Simulation summary

the (100) LaCN2F surface [No. 63] (3.8 Å film) was studied in r2SCAN meta-GGA, where its surface energy σ equals 0.48 J/m2.
Within HSE06 hybrid DFT, the (101) V2MoAu surface [No. 129] (9.0 Å film) (remark: doubtful: it includes the strain energy of another functional's geometry) is found to have a surface energy σ of 2.51 J/m2.
the (100) Rb3AuI2 surface [No. 139] (7.6 Å film) was studied in HSE06 hybrid DFT, where its surface energy σ equals 0.17 J/m2.
the (10-10) SrIn5 surface [No. 191] (13.4 Å film) was studied in r2SCAN meta-GGA, where its surface energy σ equals 0.64 J/m2.
the (110) ordered W0.5Mo0.5Pt2 surface [No. 123] (7.8 Å film) was studied in GGA-PBEsol, where its surface energy σ equals 2.83 J/m2.
the (101) Mg5Pt3 surface [No. 140] (9.4 Å film) was studied in N12 (remark: doubtful: it includes the strain energy of another functional's geometry), where its surface energy σ equals 1.19 J/m2.
the (110) Pt5Au4 surface [No. 139] (12.0 Å film) was studied in r2SCAN+SOC, where its surface energy σ equals 1.47 J/m2.
The (100) surface of Ti3Ta [Imm2] (4.2 Å film) was studied in PET-OMAD-S (machine-learned potential), where its surface energy σ equals 1.97 J/m2.
Within GGA-PBEsol, the (11-20) VMo3Ga2C2 surface [No. 156] (7.5 Å film) is found to have a surface energy σ of 2.64 J/m2.
The (110) face of zirconium orthogermanate (ZrGeO4) [No. 141] (4.7 Å film) was studied in HSE06 hybrid DFT, where its surface energy σ equals 1.13 J/m2.
the (10-11) Ta2W3Mo2 surface [No. 166] (11.4 Å film) was studied in PET-OMat-S (machine-learned potential), where its surface energy σ equals 3.21 J/m2.
The (10-10) surface of Ca3PdIn3Ge2 [P-62m] (18.9 Å film) was studied in GAM (remark: doubtful: it includes the strain energy of another functional's geometry), where its surface energy σ equals 0.65 J/m2.
Within SCAN+rVV10, the (110) RuPtNi2Al4 surface [No. 99] (10.6 Å film) (remark: doubtful: it includes the strain energy of another functional's geometry) is found to have a surface energy σ of 2.06 J/m2.
Within HISS, the (010) SrCuMnTe3 surface [No. 11] (8.3 Å film) (remark: doubtful: it includes the strain energy of another functional's geometry) is found to have a surface energy σ of 0.35 J/m2.
the (110) Sc4HfCu5 surface [No. 123] (9.0 Å film) was studied in r2SCAN meta-GGA, where its surface energy σ equals 1.46 J/m2.
The (010) surface of SrSbS2I [P21/m] (7.9 Å film) was studied in HISS (remark: doubtful: it includes the strain energy of another functional's geometry), where its surface energy σ equals 0.27 J/m2.
Within r2SCAN+SOC, the (0001) Pt8Ag surface [No. 162] (13.6 Å film) is found to have a surface energy σ of 1.58 J/m2.
Within vdW-DF3-opt2, the (110) ZrW4Mo5 surface [No. 123] (4.5 Å film) (remark: doubtful: it includes the strain energy of another functional's geometry) is found to have a surface energy σ of 3.01 J/m2.
the (100) PdAuAgIn surface [No. 119] (4.2 Å film) was studied in r2SCAN+SOC (remark: doubtful: it includes the strain energy of another functional's geometry), where its surface energy σ equals 1.03 J/m2.
Within HSE06 hybrid DFT, the (001) Nb3N surface [No. 62] (8.1 Å film) (remark: doubtful: it includes the strain energy of another functional's geometry) is found to have a surface energy σ of 2.84 J/m2.
The (010) surface of BaRh2Si2 [P21/c] (13.3 Å film) was studied in PET-OMAD-S (machine-learned potential), where its surface energy σ equals 1.27 J/m2.
Within r2SCAN meta-GGA, the (010) ordered Ge0.5Si0.5O2 surface [No. 65] (6.1 Å film) is found to have a surface energy σ of 1.00 J/m2.
the (100) La2Ni2Ga surface [No. 127] (10.8 Å film) was studied in GGA-PBEsol, where its surface energy σ equals 1.25 J/m2.
Within HSE06 hybrid DFT, the (100) Y4AsTe3 surface [No. 139] (6.0 Å film) (remark: doubtful: it includes the strain energy of another functional's geometry) is found to have a surface energy σ of 0.38 J/m2.
Within GGA-PBEsol, the (11-20) surface of MoRuGe [P-6m2] (10.5 Å film) is found to have a surface energy σ of 2.50 J/m2.
Within GGA-PBEsol, the (100) surface of Zr4CoPt [I422] (6.5 Å film) is found to have a surface energy σ of 2.02 J/m2.
Within WC, the (001) KScTi2O6 surface [No. 15] (11.7 Å film) (remark: doubtful: it includes the strain energy of another functional's geometry) is found to have a surface energy σ of 0.75 J/m2.
the (100) Cu2InSn surface [No. 59] (8.1 Å film) was studied in HSE06 hybrid DFT (remark: doubtful: it includes the strain energy of another functional's geometry), where its surface energy σ equals 0.87 J/m2.
Within r2SCAN meta-GGA, the (100) PdZrAs2 surface [No. 129] (13.5 Å film) is found to have a surface energy σ of 1.29 J/m2.
the (100) BaSrSi surface [No. 62] (8.4 Å film) was studied in GGA-PBEsol, where its surface energy σ equals 0.56 J/m2.
Within BLYP, the (001) AuBiAs surface [No. 198] (13.1 Å film) (remark: doubtful: it includes the strain energy of another functional's geometry) is found to have a surface energy σ of 0.13 J/m2.
the (001) Hf6CuZn5 surface [No. 71] (13.8 Å film) was studied in rev-vdW-DF2 (remark: doubtful: it includes the strain energy of another functional's geometry), where its surface energy σ equals 1.99 J/m2.